First-principles data

MACE-MPA-0 (machine-learned potential) run on monoclinic Rb2Li2ThO4 (C2/m) finished: volume = 16.7 Å³/atom